Q: What does r²SCAN give for a (010)-oriented surface of CoSi (cobalt silicide) (Pnma, orthorhombic)?
A: The surface energy σ is 2.30 J m-2.

Q: What does r²SCAN+rVV10 give for an intermetallic MnBi(001) slab (P4/nmm, tetragonal)?
A: The surface energy σ is 0.26 J m-2.

Task: estimate the r²SCAN+rVV10 result for the (10-13) surface of BiHg3Se3SBr (P63mc) (remark: perhaps lowered by a distortion).
Answer: surface energy σ 0.40 J m-2

Q: What does r²SCAN give for a LiLa$_{4}$MoRe$_{2}$O$_{12}$(1$\bar{1}$1) slab (P$\bar{1}$, triclinic) (remark: may be polar)?
A: The surface energy σ is 1.36 J m-2.

Q: What does r²SCAN give for the (611) surface of Ni4Si3 (I-43d) (no spin) (remark: perhaps lowered by a distortion)?
A: The surface energy σ is 1.02 J m-2.

Q: What does r²SCAN give for the (11-23) surface of CoPd3As2 (P-62m) (no spin)?
A: The surface energy σ is 1.09 J m-2.

Q: What does r²SCAN give for a Mn$_{6}$GaSiC$_{2}$(100) slab (Fm$\bar{3}$m, cubic)?
A: The surface energy σ is 1.43 J m-2.

Task: estimate the r²SCAN result for a cubic spinel ZnAl$_{2}$S$_{4}$(111) slab.
Answer: surface energy σ 0.72 J m-2

Task: estimate the r²SCAN result for an intermetallic VPd$_{6}$Ga(111) slab (P4/mmm, tetragonal).
Answer: surface energy σ 1.74 J m-2

Q: What does r²SCAN give for the (110) surface of Pb2TiReO6 (C2/m)?
A: The surface energy σ is 1.03 J m-2.

Q: What does r²SCAN give for the (110) surface of Ti2Fe2C (Fd-3m)?
A: The surface energy σ is 2.49 J m-2.

Task: estimate the r²SCAN result for a (100)-oriented surface of Ba$_{3}$RhNb$_{4}$O$_{15}$ (barium rhodium niobium oxide) (P4/mbm, tetragonal) (remark: perhaps lowered by a distortion).
Answer: surface energy σ 1.01 J m-2

Q: What does r²SCAN give for a (10$\bar{1}$0)-oriented surface of KTlBiF$_{6}$ (potassium thallium bismuth fluoride) (P31c, trigonal)?
A: The surface energy σ is 0.35 J m-2.

Q: What does r²SCAN give for the (10-10) surface of AgF3 (P6122)?
A: The surface energy σ is 0.25 J m-2.

Q: What does r²SCAN+rVV10 give for the (001) surface of CaHg3As6O18Br2 (P1)?
A: The surface energy σ is 0.09 J m-2.

Task: estimate the r²SCAN+rVV10 result for an intermetallic V$_{3}$Tc$_{3}$MnRu(10$\bar{1}$1) slab (R3m, rhombohedral).
Answer: surface energy σ 3.41 J m-2

Q: What does r²SCAN give for a (310)-oriented surface of KWO$_{3}$ (potassium tungsten oxide) (Pm$\bar{3}$m, cubic)?
A: The surface energy σ is 1.18 J m-2.

Task: estimate the r²SCAN+rVV10 result for a (031)-oriented surface of K$_{4}$CdO$_{3}$ (potassium cadmium oxide) (Imm2, orthorhombic) (remark: may be polar).
Answer: surface energy σ 0.44 J m-2

Q: What does r²SCAN+rVV10 give for a TeO$_{2}$(102) slab (P2$_{1}$2$_{1}$2$_{1}$, orthorhombic)?
A: The surface energy σ is 0.60 J m-2.

Task: estimate the r²SCAN+U result for a (01$\bar{1}$5)-oriented surface of MnHfO$_{3}$ (manganese hafnium oxide) (R3c, rhombohedral) (remark: may be polar).
Answer: surface energy σ 1.62 J m-2

Task: estimate the r²SCAN+rVV10 result for a (112)-oriented surface of KCu$_{2}$F$_{6}$ (potassium copper fluoride) (Ima2, orthorhombic).
Answer: surface energy σ 0.57 J m-2

Task: estimate the GGA-PBEsol result for the (10-14) surface of Nb2V3Ge (R-3m).
Answer: surface energy σ 2.67 J m-2

Task: estimate the r²SCAN result for a TiP-type HfAs(10$\bar{1}$2) slab.
Answer: surface energy σ 1.41 J m-2

Task: estimate the r²SCAN result for the (101) surface of BeV2O6 (P2).
Answer: surface energy σ 0.67 J m-2

Q: What does r²SCAN give for the (110) surface of Cs2AgRhCl6 (Fm-3m)?
A: The surface energy σ is 0.29 J m-2.

Q: What does r²SCAN give for the (210) surface of cubic BaBiO3 (Fm-3m) (remark: perhaps lowered by a distortion)?
A: The surface energy σ is 0.66 J m-2.

Q: What does r²SCAN give for the (1-20) surface of TcAs4 (P-1)?
A: The surface energy σ is 0.88 J m-2.

Q: What does r²SCAN give for a NiAs-type MnSb(10$\bar{1}$1) slab (P6$_{3}$/mmc, hexagonal)?
A: The surface energy σ is 0.79 J m-2.

Q: What does r²SCAN+rVV10 give for a Ba$_{2}$Mn$_{2}$BeAs$_{2}$Te$_{2}$(001) slab (P$\bar{4}$m2, tetragonal)?
A: The surface energy σ is 0.75 J m-2.

Task: estimate the r²SCAN result for a (001)-oriented surface of Fe$_{4}$Co$_{4}$C (iron cobalt carbide) (I4/mmm, tetragonal).
Answer: surface energy σ 2.33 J m-2

Q: What does r²SCAN give for the (31-1) surface of V4Rh (C2/m)?
A: The surface energy σ is 3.04 J m-2.

Task: estimate the r²SCAN+rVV10 result for a monoclinic Rb3Te4U(10-1) slab (P2/c).
Answer: surface energy σ 0.32 J m-2